formula  space group  method  computed bandgap energy [eV]
CaMg₂Bi₂  P-3m1  GW (G₀W₀@LDA)  1.1